Calculated properties

When gaseous CoCp(CO)(NCMe) (name: (acetonitrile)(carbonyl)(cyclopentadienyl)cobalt) is calculated with ωB97M-V//ωB97X-D3(BJ) (remark: spin-contaminated), the weight of Co-centered 3d orbitals in the fragmented anion's excess-electron orbital is 66 %, the weight of Co-centered 4s orbitals in the fragmented anion's excess-electron orbital is 21 %, the weight of C-centered 2p orbitals in the fragmented anion's excess-electron orbital is 7 % and the rms radius of the added electron's orbital after fragmentation of the anion is 1.4 Å.